First-principles data

PBEsol ΔSCF on r2SCAN+rVV10 geometries predicts that a surface In atom (bonded to 4 O, and to N of the adsorbate; 1.1 Å below the adsorbate-free surface's top heavy atom) beside intact adsorbed Sn(NMe2)4 on bare a-InGaZnO4 surface (at a coverage of 0.86/nm²) (remark: its lab check passed, but had no case like this; one small patch, and a learned potential made the glass) has a binding energy offset of the indium 3d5/2 photoemission peak from the substrate's own peak of -0.21 eV.
HSE06 ΔSCF on r2SCAN+rVV10 geometries gives a surface In atom (bonded to 3 O and 4 F; 1.9 Å below the surface's top heavy atom) of fluorinated bixbyite In2O3(111) with a surface F density of 10.1 × 10¹⁴ cm⁻² (remark: its lab check passed, but had no case like this; one of several forms of this termination) a binding energy offset of the indium 3d5/2 photoemission peak from the substrate's own peak of 0.69 eV.